DFT results

La3Pd7Ga4 (C2/m) by r2SCAN -> first-neighbor distance r(Pd–Ga) 2.53 Å, first-neighbor distance r(La–Pd) 2.99 Å